Computed values

Formula; Symmetry; Case; Functional; Remark; Result
(110)-oriented ZrNH surface; F-43m; film thickness 3.5 Å; HISS; -; VBM depth below vacuum 5.81 eV
Pd-Ni-Zn-In compound PdNiZnIn; F-43m; (110) surface, film thickness 6.5 Å; vdW-DF-cx; -; workfunction 4.73 eV
Cs5AgBr4 (cesium silver bromide); I4/mmm; -; DFT-HSE06; -; computed smallest valence-to-conduction band gap at the same k-point 1.988 eV
Zr2PtSi2 (zirconium platinum silicide); Immm; (100) surface, film thickness 3.8 Å; DFT-r2SCAN; -; "average distance from each atom to its closest neighbor 2.530 Å; z_max − z_min of the slab's atomic positions 1.982 Å; min. internuclear distance 2.419 Å"
Cd2Zn3S3Se2; Cm; neutral S vacancy (next to 4 Zn), 30-atom cell, from the pure elements; PET-OMat-S (machine-learned potential); -; defect formation enthalpy ΔHf 3.18 eV
Cr-Ru compound CrRu3; Pmmn; (001) surface, film thickness 9.2 Å; optB88-vdW; -; workfunction 4.58 eV
SrRuGe3 (strontium ruthenium germanide); I4mm; (100) surface, film thickness 13.3 Å; DFT-r2SCAN; -; workfunction 3.80 eV
cubic tin monotelluride; -; substitutional iridium impurity at the tin site (IrSn), 1-in-16 replacement; DFT-HSE06; doubtful: a hybrid seldom loses a moment, so this one has probably kept a false state from its start; "computed gap between the highest occupied and lowest unoccupied levels 0.000 eV; total spin moment ms of the cell 0.000 Bohr magnetons; largest atomic spin magnetic moment 0.000 Bohr magnetons"
BaNiGe (barium nickel germanide); -; (001) slab, film thickness ~8 Å, plane indexed on the ordered lattice; WC; -; workfunction 3.62 eV
Cd2Hg2SSe3; Pm; neutral cadmium vacancy (VCd) (next to 1 S and 3 Se), 32-atom supercell, referenced to the pure elements; DFT (LDA); doubtful: it includes the strain energy of another functional's geometry; defect formation enthalpy ΔHf 3.24 eV
trilithium niobate (Li3NbO4); Pmn21; (010) surface, film thickness 11.2 Å; DFT (LDA); doubtful: it includes the strain energy of another functional's geometry; specific surface energy 0.63 J/m^2
(010)-oriented CuInSTe surface; Cc; film thickness 4.1 Å; DFT-PBEsol; -; VBM depth below vacuum 5.11 eV
Hf2MnB2 (hafnium manganese boride); P4/mbm; -; SevenNet-l3i5 (machine-learned potential); -; lowest optical phonon frequency at Γ (imaginary shown as negative) 78.14 1/cm
Al4N3P; P3m1; -; PET-MAD-S 1.6 (machine-learned potential); -; "elastic constant C44 78.35 GPa; νH 0.277; Vickers hardness (empirical model) 12.09 GPa; longitudinal sound velocity vl (polycrystalline) 9.264 km s⁻¹; transverse elastic wave velocity in the polycrystal 5.142 km s⁻¹; θD from elastic constants 736.6 K"
LiAgMn2Zr2S8; Imm2; -; DFT-HSE06; "not the ground state; doubtful: it includes the strain energy of another functional's geometry"; mixing energy relative to LiMnZrS4 and AgMnZrS4 in the Imma structure -0.504 meV atom⁻¹
LaGaSe2 (lanthanum gallium selenide); Pmc21; neutral gallium antisite on the lanthanum site (GaLa), 32-atom supercell, referenced to the pure elements; vdW-DF2; doubtful: it includes the strain energy of another functional's geometry; defect formation enthalpy ΔHf 4.59 eV